DFT results

At the r²SCAN level, Co$_{7}$Mn in Im$\bar{3}$m shows an rms Fermi velocity of 5.82 10⁵ m/s, an a-axis plasma frequency of 7.48 eV, a plasma energy along the b direction of 7.48 eV and a plasma frequency ω$_{p}$ along c of 7.48 eV. According to r²SCAN, CaP$_{2}$Zn$_{2}$ in P$\bar{3}$m1 has a bulk modulus of 74 GPa. According to a fit to the RPA's screening (on r2SCAN's bands), zinc-blende Ge$_{0.5}$Si$_{0.5}$ has an inverse screening length of 1.22 Å⁻¹. At the GW (G0W0@r2SCAN) level, ordered MgTe$_{0.75}$S$_{0.25}$ in Pmm2 (start: r²SCAN) shows a computed bandgap of 3.5 eV.